Simulation summary

When a freestanding sheet of Cu₂SnCl₆ (space group #146) (number of layers: 2) is calculated with r2SCAN+D3(BJ), the mean electron mass is 0.48 electron masses.
We ran DFT (PBEsol) on BiSb3O2S4 (space group Cm) (remark: doubtful) and found that its mean electron mass is 0.28 electron masses.
We ran optB86b-vdW on InAl₂PSb₂ (space group #44) (remark: doubtful) and found that its mean electron mass is 0.09 electron masses.
We ran r2SCAN meta-GGA on a freestanding sheet of 4H-AgI (space group #186) (number of layers: 4) and found that its mean electron mass is 0.28 electron masses.
When CdPSe₂S (space group #12) is calculated with GLLB-SC, the mean electron mass is 0.25 electron masses.
When MgHgZn₂S₄ (space group #8) is calculated with DFT (PBEsol), the mean electron mass is 0.15 electron masses.
When Cs2Pt3Te4 (space group Fmmm) is calculated with DFT (PBEsol), the mean electron mass is 0.61 electron masses.
We ran r2SCAN meta-GGA on AlB₄N₄P (space group #8) and found that its mean electron mass is 0.37 electron masses.
We ran r2SCAN+rVV10 on Ge₂SeTe (space group #26) and found that its mean electron mass is 0.22 electron masses.
When In₄Se₃S (space group #6) is calculated with N12, the mean electron mass is 0.12 electron masses.
We ran DFT (PBEsol) on MgGaAlSe₂S₂ (space group #5) and found that its mean electron mass is 0.25 electron masses.
When Pb₂Ti₄O₉Cl₂ (space group #12) is calculated with DFT (PBEsol) (remark: doubtful), the mean electron mass is 2.84 electron masses.
We ran HLE17 on Na2PtI6 (space group R-3) and found that its mean electron mass is 1.63 electron masses.
When Al4Ga2AsP5 (space group P1) is calculated with TASK (remark: doubtful), the mean electron mass is 0.36 electron masses.
When HfSn₂S₃Se₃ (space group #146) is calculated with DFT-LDA, the mean electron mass is 0.46 electron masses.
We ran DFT-LDA on CsGaO₂ (space group #12) and found that its mean electron mass is 0.28 electron masses.